Computed values

Compound & Method & Remark & Thermodynamic threshold energy at 0 K [eV] \\
\hline
gas-phase dissociative ionization e⁻ + SeH(OiPr) → SeH⁺ + OiPr + 2 e⁻ & PBE0-D3(BJ)//ωB97X-D3(BJ) & not checked against measurements & 11.88 \\